Simulation summary

* TaCo4Al3 in I4/mmm: PBEsol magnetic moment 0.3 μB/atom
* NaAuC₂ in P4/mmm, tetragonal: HSEsol bulk modulus 52 GPa